Computed values

gaseous Hf(NEt2)2, name: bis(diethylamido)hafnium
functional: binary-encounter-Bethe (BEB) theory on G0W0 levels//ωB97X-D3(BJ)
remark: not checked against measurements
peak total electron-impact ionization cross section: 35.7 Å²
electron energy at the peak of the ionization cross section: 68 eV

gaseous PBr, name: phosphorus monobromide
functional: binary-encounter-Bethe (BEB) theory on G0W0 levels//ωB97X-D3(BJ)
remark: this method missed its lab check
peak total electron-impact ionization cross section: 8.19 Å²

gaseous SnH2(NH2), name: amidodihydridotin
functional: binary-encounter-Bethe (BEB) theory on G0W0 levels//ωB97X-D3(BJ)
remark: this method missed its lab check
peak total electron-impact ionization cross section: 8.21 Å²

gaseous HfS2, name: hafnium disulfide
functional: binary-encounter-Bethe (BEB) theory on G0W0 levels//ωB97X-D3(BJ)
remark: not checked against measurements
peak total electron-impact ionization cross section: 15.2 Å²
electron energy at the peak of the ionization cross section: 53 eV

gaseous IF5, name: iodine pentafluoride
functional: binary-encounter-Bethe (BEB) theory on Hartree-Fock orbitals with an ωB97M-V threshold
remark: this method missed its lab check
peak total electron-impact ionization cross section: 7.80 Å²

gaseous MoCpH(CO), name: carbonyl(cyclopentadienyl)hydridomolybdenum
functional: binary-encounter-Bethe (BEB) theory on G0W0 levels//ωB97X-D3(BJ)
remark: not checked against measurements
peak total electron-impact ionization cross section: 22.9 Å²
electron energy at the peak of the ionization cross section: 70 eV

gaseous Nb(CF3)Cl4, name: tetrachloro(trifluoromethyl)niobium
functional: binary-encounter-Bethe (BEB) theory on G0W0 levels//ωB97X-D3(BJ)
remark: not checked against measurements
peak total electron-impact ionization cross section: 22.0 Å²
electron energy at the peak of the ionization cross section: 82 eV

gaseous Se(OEt), name: ethoxoselenium
functional: binary-encounter-Bethe (BEB) theory on Hartree-Fock orbitals with an ωB97M-V threshold
remark: this method missed its lab check
peak total electron-impact ionization cross section: 10.5 Å²

gaseous TeOCl, name: chlorooxotellurium
functional: binary-encounter-Bethe (BEB) theory on G0W0 levels//ωB97X-D3(BJ)
remark: this method missed its lab check
peak total electron-impact ionization cross section: 9.64 Å²

gaseous As(vinyl)3, name: trivinylarsine
functional: binary-encounter-Bethe (BEB) theory on Hartree-Fock orbitals with an ωB97M-V threshold
remark: this method missed its lab check
peak total electron-impact ionization cross section: 18.3 Å²

gaseous MoCl3Br, name: bromotrichloromolybdenum
functional: binary-encounter-Bethe (BEB) theory on G0W0 levels//ωB97X-D3(BJ)
remark: not checked against measurements
peak total electron-impact ionization cross section: 19.1 Å²
electron energy at the peak of the ionization cross section: 68 eV

gaseous Cu(acac)(CNMe), name: (acetylacetonato)(methyl isocyanide)copper
functional: binary-encounter-Bethe (BEB) theory on G0W0 levels//ωB97X-D3(BJ)
remark: not checked against measurements
peak total electron-impact ionization cross section: 27.4 Å²
electron energy at the peak of the ionization cross section: 85 eV

gaseous C2H5Br, name: bromoethane
functional: binary-encounter-Bethe (BEB) theory on Hartree-Fock orbitals with an ωB97M-V threshold
remark: this method missed its lab check
peak total electron-impact ionization cross section: 9.75 Å²

gaseous SeOF2, name: difluorooxoselenium
functional: binary-encounter-Bethe (BEB) theory on G0W0 levels//ωB97X-D3(BJ)
remark: this method missed its lab check
peak total electron-impact ionization cross section: 6.97 Å²

gaseous NiO, name: nickel monoxide
functional: binary-encounter-Bethe (BEB) theory on Hartree-Fock orbitals with an ωB97M-V threshold
remark: not checked against measurements; its ionization threshold is unsure
peak total electron-impact ionization cross section: 5.43 Å²
electron energy at the peak of the ionization cross section: 86 eV

gaseous Ga(OEt), name: ethoxogallium
functional: binary-encounter-Bethe (BEB) theory on G0W0 levels//ωB97X-D3(BJ)
remark: this method missed its lab check
peak total electron-impact ionization cross section: 11.0 Å²

gaseous RuF5, name: ruthenium pentafluoride
functional: binary-encounter-Bethe (BEB) theory on G0W0 levels//ωB97X-D3(BJ)
remark: not checked against measurements
peak total electron-impact ionization cross section: 10.3 Å²
electron energy at the peak of the ionization cross section: 116 eV

gaseous BiBr, name: bismuth monobromide
functional: binary-encounter-Bethe (BEB) theory on Hartree-Fock orbitals with an ωB97M-V threshold
remark: this method missed its lab check
peak total electron-impact ionization cross section: 9.58 Å²

gaseous IrH2F, name: fluorodihydridoiridium
functional: binary-encounter-Bethe (BEB) theory on G0W0 levels//ωB97X-D3(BJ)
remark: not checked against measurements
peak total electron-impact ionization cross section: 8.82 Å²
electron energy at the peak of the ionization cross section: 80 eV

gaseous SiH2(tBu), name: (tert-butyl)dihydridosilicon
functional: binary-encounter-Bethe (BEB) theory on G0W0 levels//ωB97X-D3(BJ)
remark: this method missed its lab check
peak total electron-impact ionization cross section: 16.3 Å²

gaseous AlMe2(NEt2), name: (diethylamido)dimethylaluminium
functional: binary-encounter-Bethe (BEB) theory on G0W0 levels//ωB97X-D3(BJ)
remark: this method missed its lab check
peak total electron-impact ionization cross section: 24.3 Å²

gaseous InMe2(NEt2), name: (diethylamido)dimethylindium
functional: binary-encounter-Bethe (BEB) theory on G0W0 levels//ωB97X-D3(BJ)
remark: this method missed its lab check
peak total electron-impact ionization cross section: 26.1 Å²

gaseous LaCl3(CO), name: carbonyltrichlorolanthanum
functional: binary-encounter-Bethe (BEB) theory on Hartree-Fock orbitals with an ωB97M-V threshold
remark: not checked against measurements
peak total electron-impact ionization cross section: 16.9 Å²
electron energy at the peak of the ionization cross section: 72 eV

gaseous Sb(SiMe3)2, name: bis(trimethylsilyl)antimony
functional: binary-encounter-Bethe (BEB) theory on Hartree-Fock orbitals with an ωB97M-V threshold
remark: this method missed its lab check
peak total electron-impact ionization cross section: 29.1 Å²